{"formula": "TlNbOF4", "sg": "Pmna", "xc": "DFT-HSE06", "calculated energy band gap [eV]": 4.06}
{"formula": "KBr₂(ClO₂)", "sg": "C2", "xc": "DFT-r2SCAN", "volume per atom [Å³/atom]": 28.5}
{"formula": "SnSb₂", "sg": "P3̄m1", "case": "wavelength: 300, thickness: 10", "xc": "DFT-PBEsol", "yellowness (b*)": 0.00, "C* value in CIELAB colour space": 0.00, "integrated solar absorptance A_sol of an optically flat surface [%]": 8, "visible light transmittance of a film 10 nm thick [%]": 20, "energy width of the hyperbolic regime [eV]": 0.00, "reflectance difference between polarizations at 300 nm [points]": 1}
{"formula": "ZnICl", "sg": "P4₂/nmc", "xc": "rev-vdW-DF2", "heat of formation [eV per atom]": -0.91}